formula; space group; functional; remark; energy of mixing from Pb2SnHfO6 and Ca2SnHfO6 in the P4mm structure [meV/atom]
CaPbSnHfO₆; #25; GGA-PBE; doubtful: the cell and its end members may not have kept one structure; 0.455